DFT results

## Mg₃VRh₄(101̄0) surface in R3̄m, rhombohedral, 6.2 Å film
HSE06 results
density of states N(E) averaged over approximately E_F ± 0.2 eV: 0.446 states/eV per atom

## CdSn₇O₈ in P4mm, tetragonal, Au_Sn (site 1 of 7), 1 in 14
r2SCAN+rVV10 results
remark: doubtful: the cells may differ in a second way, such as a distortion that only some of them made, so their differences needn't come from the stated change
substitutional energy: 1.44 eV

## Mn₂AuN(112̄0) surface in R3̄m, rhombohedral, 8.6 Å film
HISS results
remark: doubtful: this k-mesh is coarse for a metal
E_vac − E_F: 3.99 eV

## MgC2O4 in P21/c, neutral O vacancy (2-fold site), 28-atom cell, from the pure elements
PBEsol results
energy of formation: 5.05 eV

## Ta2Nb5 in R-3m, (0001) surface, 13.3 Å film
vdW-DF-C09 results
density of states N(E) averaged over approximately E_F ± 0.2 eV: 1.232 states/eV per atom

## Ca₃PdAl₃Ge₂ in P6̄2m, hexagonal
MACE-MPA-0 (machine-learned potential) results
Hill-averaged shear modulus G_H: 40.79 GPa
Hill-averaged Young's modulus: 100.9 GPa
c11: 104.0 GPa
c12: 40.18 GPa
c13: 39.89 GPa
c33: 128.5 GPa

## Sr2Mg4SnGe3 in P-4m2, neutral Mg vacancy (site 2 of 3), 30-atom cell, from the pure elements
PBEsol results
energy of formation: 2.12 eV

## V₆WMo in Amm2, orthorhombic, neutral Hᵢ, 32-atom cell, from the pure elements
HSE06 results
remark: doubtful: it includes the strain energy of another functional's geometry
energy of formation: -0.47 eV

## HfGeO₄(100) surface in P4/nbm, tetragonal, 12.7 Å film
r2SCAN results
calculated band-gap energy: 4.28 eV

## Rb₂SrCaAs₂ in P4̄m2, tetragonal, Si_As, 1 in 8
r2SCAN results
calculated largest E_g near the Fermi energy: 0.489 eV
calculated E_gap (HOMO-LUMO): 0.489 eV

## Mg₂GeSiAs₄ in I4̄, tetragonal
PBEsol results
density ρ: 3.882 g cm⁻³
average nearest-neighbor distance: 2.434 Å
a: 5.954 Å
length of lattice vector c: 10.84 Å
Mg–neighbour distance averaged over the 4 closest atoms: 2.616 Å

## CaCuSb in P6₃/mmc, hexagonal
LDA results
remark: doubtful: the average over energy may be far from the value at the Fermi level itself, and can even change the other way
density of states N(E) averaged over approximately E_F ± 0.4 eV: 0.208 states/eV per atom

## PtPdAgB in R3m, rhombohedral
PET-OMAD-S (machine-learned potential) results
incompressibility: 129 GPa

## ZrV2O7 in Pa-3, Ru substituting for V, 1 in 8
HSE06 results
remark: doubtful
calculated largest E_g near the Fermi energy: 1.187 eV
calculated E_gap (HOMO-LUMO): 1.187 eV
measured: undoped ZrV2O7 (Pa-3): optical gap = 2.05 eV (ceramic, 298 K, UV-vis absorption)

## KScTi₂O₆(001) surface in C2/c, monoclinic, 8.8 Å film
HSE06 results
VBM depth below vacuum: 6.80 eV

## Nb₂Te₃(100) surface in C2/m, monoclinic, 6.2 Å film
r2SCAN results
remark: doubtful: the reference from which the result counts may be unsound
surface formation energy: 0.06 J m-2

## NaC4N3 in P-1, B substituting for C (site 2 of 4), 3.12% B
DD-r2SCANH results
calculated largest E_g near the Fermi energy: 3.689 eV
calculated E_gap (HOMO-LUMO): 3.527 eV
total spin moment m_s of the cell: 1 μ_B
maximum local spin moment: 0.445 μ_B

## V₂Ti₂O₇(010) surface in C2/m, monoclinic, 8.6 Å film
HSE06 results
remark: doubtful: it includes the strain energy of another functional's geometry
surface formation energy: 1.14 J m-2

## ScNbGe in P4/nmm, tetragonal
HSE06 results
remark: doubtful: it includes the strain energy of another functional's geometry
formation energy per atom: -0.75 eV atom⁻¹

## VSiTe in P4/nmm, tetragonal
rVV10 results
c33: 57.73 GPa
c44: 10.08 GPa
VRH Poisson's ratio: 0.277

## TiRuRhIn in F4̄3m, cubic
PBEsol results
density of states N(E) averaged over approximately E_F ± 0.4 eV: 0.261 states/eV per atom

## Mg₅AgIn₄(110) surface in P4/mmm, tetragonal, 9.2 Å film
HSEsol results
remark: doubtful: it includes the strain energy of another functional's geometry
surface formation energy: 0.75 J m-2

## Ta₂Ni₃(100) surface in P4/nmm, tetragonal, 4.7 Å film
BLYP results
remark: doubtful: it includes the strain energy of another functional's geometry
surface formation energy: 2.52 J m-2

## Pd5SnGe in P4/mmm
BEEF-vdW results
density of states N(E) averaged over approximately E_F ± 0.4 eV: 0.223 states/eV per atom

## Ag₃AsS₄ in I4̄2m, tetragonal, Bi_S, 1 in 32
PBEsol results
substitutional energy: 1.16 eV

## Mg₃Pt₂PdGa₃ in P6̄2m, hexagonal
PBEsol results
softest optical mode frequency at q = 0 (negative if unstable): 70.61 1/cm

## TaCrAlC, (10-10) film, about 8 Å thick (on the ordered crystal's own axes), with Zr for the outermost Al
PBEsol results
remark: doubtful
total magnetic moment per atom: 0.15 Bohr magnetons per atom

## GeBi₂Te₄ in R3̄m, rhombohedral, Nb_Bi, 1 in 8
rev-vdW-DF2 results
substitutional energy: 0.79 eV

## Ag₅Cu₂(112̄0) surface in R3̄m, rhombohedral, 5.6 Å film
AM05 results
E_vac − E_F: 4.01 eV

## MnPtNi₄ in P2/m, monoclinic
HSE06 results
mean atomic volume: 12.6 Å³/atom

## Sc₃Zn₄Si₂ in P31m, trigonal, Ge_Si, 1 in 6
MACE-MPA-0 (machine-learned potential) results
substitutional energy: -0.01 eV

## Pb4CdS5 in Immm
r2SCAN results
mean atomic volume: 25.4 Å³/atom